Computed values

| Crystal | Space group | System | Method | Result |
|---|---|---|---|---|
| CH₈N₄O₄S | P1̄, No. 2 | at 1.5 GPa | r2SCAN+rVV10 | mean electron effective mass 4.44 electron masses |
| InPd₆V | P4/mmm, No. 123 | - | PBEsol+SOC | net magnetic moment 0.05 μB per atom |